Ge$_2$Si$_4$W$_3$ (010) surface (space group Fmm2), 20.8 Å thick / PET-OMAD-S (machine-learned potential) / surface energy 1.8 J/m2